Task: estimate the HSE06 on r²SCAN geometries result for an O atom (bonded to 2 In and 2 Zn; 2.96 Å from the defect) at interstitial H (charge -1; as a hydroxyl; nearest metals Ga at 2.6 Å, Ga at 2.7 Å, Zn at 2.8 Å, In at 2.9 Å and In at 3.0 Å) in low-density amorphous InGaZnO4 (5.53 g/cm³) (remark: such values missed their lab check; a learned potential made the glass; metals trap two of the electrons, and in HSE06 such forms are almost never as stable as charge +1; includes a lasting rearrangement of the glass).
Answer: oxygen-17 quadrupolar coupling C_Q 2.36 MHz

Q: What does ωB97M-V//r²SCAN+rVV10 give for the reaction O-H* + HfCpCl3 → O-Hf(C5H5)Cl2* + HCl (HfCpCl3 = trichloro(cyclopentadienyl)hafnium) at a full inhibitor layer of acetic acid (bound by AcOH + OH* → C2H3O2* + H2O; 3.4 per nm²) on amorphous SiO2 with 4.1 OH per nm² (1.45 nm² cell) (remark: not checked against measurements; an unconfirmed saddle; one patch of a glass that a learned potential made; the slab has a lower form)?
A: The transition-state energy relative to the separated reactants is 0.48 eV, the ETS − EIS, with the adsorbed state as initial state (IS) is 1.49 eV and the change in transition-state energy due to the inhibitor (inhibited − uninhibited, most favorable site on each) is 0.83 eV.